Calculated properties

LAK with a full core hole on r²SCAN geometries predicts that an O atom (neighbours Ga at 1.82 Å (which has 4 O), In at 2.05 Å (5 O), In at 2.15 Å (6 O); 1.91 Å from the defect) at an O vacancy (charge +2; the missing O was bonded to 2 In, 1 Ga and 1 Zn; nearest metals In at 2.3 Å, In at 2.6 Å, Zn at 2.7 Å, Ga at 2.7 Å and In at 3.4 Å) in amorphous In-Ga-Zn-O (In:Ga:Zn = 2:3:1) (1 eV broadening, energy scale calibrated to ZnO's measured peak) (remark: such values missed their lab check; a learned potential made the glass) has an O K-edge absorption threshold (taken at a cross-section of 0.25 Mb) of 531.86 eV, an intensity-weighted mean energy of the O K-edge absorption (528–548 eV) of 538.54 eV, an energy position of peak 1 of 4 in the O K-edge X-ray absorption near-edge structure of 533.5 eV, an energy of the 2nd of 4 peaks in the O K-edge XANES of 535.0 eV, an oxygen K-edge NEXAFS peak position (3rd peak out of 4) of 538.8 eV and an energy of the 4th of 4 peaks in the oxygen K-edge X-ray absorption spectrum of 544.5 eV.
hybrid DFT (HSE06) predicts that a single Ge vacancy in the near-interface region of SiO2 on (001)-oriented Ge (2.0 Å into the Ge from interface 1, at a site bonded to 4 Ge) (remark: one site in one model; this method missed its lab check) has an isotropic 73Ge hyperfine parameter at the most spin-polarized atom in charge state -1 of -155.3 MHz.
DFT-PBEsol predicts that an adsorbed bismuth cluster of 6 atoms on clean RuO2(110) (unreacted with the surface) (remark: the same calculation in r2SCAN+rVV10 missed its lab check; a larger cell may hold a lower, longer shape; the slab's magnetism may be an artefact) has a flat-lying to heaped or upright conversion energy of 0.70 eV.
ωB97X-D3(BJ) gives the protolytic elimination of HF from WH2F4 + H2 to form WH3F3 in the gas phase a r(W–F) of the reacting bond in the first reactant of 1.86 Å, a Mayer's bond order for the reacting tungsten-fluorine bond in the first-listed reactant of 1.04, a first reactant's Hirshfeld charge on tungsten of 0.83 e, a d(H–H) of the reacting bond in the second reactant of 0.76 Å and a MBO(H–H) for the reacting bond in the second reactant of 1.00.
r²SCAN+rVV10 gives the reaction O-SnCl3* + NH3 → O-SnCl2(NH2)* + HCl (co-reactant's ligand exchange; following O-H* + SnCl4 → O-SnCl3* + HCl; the grafted Sn is bonded to one O of the surface) on α-cristobalite SiO2(101) with 4.9 single silanols per nm² (1.63 nm² cell) (remark: so low a frequency is only rough) a lower bound on the imaginary barrier frequency ω‡ of 49 cm^-1.
ωB97M-V/SMD//B3LYP-D4 gives the second intermediate in the aqueous cleavage of the Sn-N bond of SnF3-NHSn(OH)3 (a cluster model of the oxidised surface of a nitride of Sn) by HF2⁻ (3 further explicit waters, etchant at 1 mol/L, a path on which the metal first binds the new group; at this point: with the bond whole and a new group other than water on the metal) a Sn–N(leaving group) Wiberg bond index of 0.51, a q_IAO(central Sn) of 2.10 e and an IAO charge on the leaving N of -0.96 e.
PBE0-D3(BJ) on r²SCAN+rVV10 geometries predicts that one Ne atom in a-Al3O3N (at one cell's bottleneck, in a ring of 5 Al, 1 N and 4 O atoms, centred 1.07 Å from the nearest atom of the undisturbed glass, closest contact Ne to Al 2.10 Å) (remark: not checked against measurements; a learned potential made the glass; bonds of the glass change) has an E_a for permeation (highest transition state on the easiest route through the glass vs. the free gas) of 3.13 eV and a migration energy E_m (deepest site to the peak of the lowest-barrier path across the glass) of 2.36 eV.
PBEsol ΔSCF on r²SCAN+rVV10 geometries gives a Xe atom (no bond to the surface) of reacted XeF2 (split into Xe (with no bond to the surface) and 2 × F (on Al)) on uncovered (111) face of aluminum (coverage 0.91 per nm²) (remark: not checked against measurements; other products may be lower) a Xe 3d5/2 BE shift from Xe with 2 bonded F neighbors in XeF2 vapor (WF of the adsorbate-free surface added) of -5.15 eV.
DD-RSH-CAM gives interstitial copper in orthorhombic Sb2S3 (remark: a lower state may be missing; less sure for a partly filled d or f shell; a charge may not be stable; this method missed its lab check) a (1+/2+) charge transition level above the VBM of 0.26 eV, a (1+/2+) charge transition level below the CBM of 1.56 eV, a (3-/1-) charge transition level above the VBM of 1.60 eV and a (3-/1-) charge transition level below the CBM of 0.22 eV.
harmonic transition-state theory on RPBE//rev-vdW-DF2 gives N2H4(ad) → NH2NH(ad) + H(ad) on Mo(110) with toluene precoverage 1.1 nm⁻² (1.75 nm² cell) (remark: any barrier to entering the layer is left out) a log₁₀ of the reaction probability per gas-surface collision at 300 °C, without blocking by the layer of -2.5.
DFT (r2SCAN) gives an H atom (neighbours Ga at 1.67 Å (which has 4 O), In at 2.12 Å (4 O); nearest O at 2.55 and 2.66 Å) at an O vacancy holding one H (charge 0; as H on metal; the missing O was bonded to 1 In and 2 Ga; nearest metals Ga at 1.7 Å, In at 2.2 Å, Ga at 2.8 Å, Ga at 2.8 Å and Ga at 3.3 Å) in amorphous In-Ga-Zn-O (In:Ga:Zn = 1:3:2) (remark: a learned potential made the glass; this form is never the stable one in HSE06) an atomic s spin population ρ_s in the PAW sphere of 0.002 electrons.
binary-encounter-Bethe (BEB) theory on G0W0 levels//ωB97X-D3(BJ) gives gaseous CuCp(OH) (name: (cyclopentadienyl)(hydroxo)copper) (remark: not checked against measurements) a 70 eV total electron ionisation (EI) cross-section of 16.3 Å², a 100 eV total electron ionisation (EI) cross-section of 16.5 Å², a 200 eV total electron ionisation (EI) cross-section of 14.2 Å², a 500 eV total electron ionisation (EI) cross-section of 9.07 Å² and a 1000 eV total electron ionisation (EI) cross-section of 5.73 Å².
DFT (r2SCAN) predicts that an O vacancy occupied by a single H atom in amorphous In-Mg-Zn-O (In:Mg:Zn = 3:1:2) (charge +1, with H bonded to In at 1.78 Å, Mg at 1.93 Å, and 2.67 Å from the nearest O) (remark: a learned potential made the glass; this method's wavenumbers just missed their lab check) has a highest harmonic vibrational frequency of H of 1733 cm^-1 and a net Bader charge of H of -0.53 e.
r²SCAN-D4//ωB97X-D3(BJ) predicts that the pre-reaction complex for the gas-phase abstraction reaction W(CH3)6 + H → W(CH2)(CH3)5 + H2 (doublet) (remark: not checked against measurements) has a ΔH(298 K) relative to separated reactants of -0.8 kJ mol⁻¹.
transition-state theory with Eckart tunneling on ωB97M-V//ωB97X-D3(BJ) gives the gas-phase protolysis MnCp2 + CH3OH → Mn(CH3O)Cp + CpH (remark: this method missed its lab check on rates; a ground state's spin is unsure) a common logarithm of the limiting high-pressure reaction probability per collision at 100 °C of -9.2, a common logarithm of the limiting high-pressure reaction probability per collision at 200 °C of -8.2, a common logarithm of the limiting high-pressure reaction probability per collision at 300 °C of -7.6 and a common logarithm of the limiting high-pressure reaction probability per collision at 400 °C of -7.1.
optB88-vdW//rev-vdW-DF2 predicts that the reaction Al(CH3)2Cl* → Al(CH3)Cl* + CH3* on Al/Sc-terminated Al3Sc(111) precovered with 4.3 N(CH3)2 per nm² (1.16 nm² cell) (remark: the same calculation in rev-vdW-DF2 missed its lab check on clean surfaces' barriers; the saddle has no imaginary mode on a rigid slab; the layer rearranges into a higher form than its reference, and a lower one may exist) has a TS energy vs. gas-phase reactant of 0.87 eV and a ΔΔE_TS (covered − clean, each vs. gas phase) of 1.86 eV.
optB86b-vdW gives monolayer CdCl2 on monolayer GaSe in antiparallel AbbA BaC stacking (sites lettered from the bottom, anions in capitals, strained to a common lattice) (remark: not checked against measurements) an electrostatic potential of the top vacuum region relative to the bottom one of 33.5 mV, an interlayer shear mode (SM) frequency for rigid layers of 14.2 cm^-1 and an out-of-plane rigid-layer mode frequency of 28.9 cm^-1.
binary-encounter-Bethe (BEB) theory on G0W0 levels//ωB97X-D3(BJ) predicts that gaseous GaCp3 (name: tris(cyclopentadienyl)gallium) (remark: not checked against measurements) has a 70 eV total electron ionisation (EI) cross-section of 40.4 Å², a 100 eV total electron ionisation (EI) cross-section of 39.0 Å², a 200 eV total electron ionisation (EI) cross-section of 30.7 Å², a 500 eV total electron ionisation (EI) cross-section of 18.1 Å² and a 1000 eV total electron ionisation (EI) cross-section of 11.0 Å².
rev-vdW-DF2 gives the reaction of adsorbed NH2 with adsorbed O to form adsorbed NH and OH on the Si-terminated (210) surface of HfSi (lattice constants b < c < a) a TS N···H distance (bond cleavage) of 1.36 Å, a H–O distance in the transition state, forming bond of 1.18 Å, a modulus of the imaginary harmonic frequency of the transition structure on a rigid slab of 1123 cm^-1, a net Bader charge on the adsorbate in the activated complex of -2.19 e and a ZPE correction to E_a,fwd of -0.14 eV.
HSE06 on r²SCAN geometries gives an In atom (bonded to 5 O at 2.09 to 2.22 Å) (the higher in coupling of 2 such) in amorphous InZnO_x (In/Zn = 1/2) (defect-free, quenched sample 7) (remark: such values missed their lab check, which had only other elements; a learned potential made the glass) a ¹¹⁵In nuclear quadrupole coupling constant (C_Q) of 212 MHz.
r²SCAN+rVV10 gives 2H-stacked WS2 (P63/mmc) in which tin substitutes for 4.17% of the tungsten atoms (impurity density 7.7×10²⁰ cm⁻³) (bulk layered crystal, periodic array of neutral dopants, at the undoped r2SCAN+rVV10 lattice) (remark: not checked against measurements) a mean linear eigenstrain of the cell of 0.314 %, a c-axis lattice strain upon cell relaxation of -0.401 %, a stress-free strain perpendicular to c of 0.671 %, a dopant-induced linear strain normalized to dopant density of 4.10 Å3 and a computed energy gap change attributable purely to doping-induced lattice strain of -0.029 eV.
r²SCAN ΔSCF on r²SCAN+rVV10 geometries predicts that an N atom (in a molecule with no bond to the surface; bonded to N and C; accepting an H bond from O) of intact adsorbed benzotriazole on Si(100)-(2×1), with one OH and one H on each dimer, and every OH on the same side of the row (coverage 0.85 per nm²) (remark: not checked against measurements; the surface is metastable, as it has a lower form; less sure, as electrons probably drifted into a level that the hole pulls down) has a core-level N 1s binding-energy shift (relative to N bonded to N and C in gaseous benzotriazole) of -0.28 eV and a final-state (screening) part of the N 1s shift (relative to N bonded to N and C in gaseous benzotriazole) of -1.37 eV.
DFT (r2SCAN) predicts that cubic AlP (space group F-43m) (in shear on (111) along [1-10], other stresses relaxed) has a length of the most stretched Al–P bond at 0% shear strain of 2.370 Å, a length of the most stretched Al–P bond at 1.4% shear strain of 2.370 Å, a length of the most stretched Al–P bond at 3.5% shear strain of 2.371 Å, a length of the most stretched Al–P bond at 7% shear strain of 2.374 Å, a length of the most stretched Al–P bond at 10.5% shear strain of 2.379 Å and a length of the most stretched Al–P bond at 14% shear strain of 2.385 Å.
r²SCAN on r²SCAN+rVV10 geometries gives a surface O atom (bonded to H and Ga, and to Zn of the adsorbate; level with the adsorbate-free surface's top heavy atom) beside the adsorbed product of the step O-H* + ZnEt2 → O-ZnEt* + C2H6 on (OH + H)/GaAs(110) (one Ga-OH bond per top Ga, one As-H bond per top As) (coverage 0.74 per nm²) (remark: the surface is metastable, as it has a lower form; the product may have lower forms) a Bader atomic charge q(O) in the electronic ground state of -1.29 e and a Bader charge on O in the core-hole state, including the charge of the hole of -0.81 e.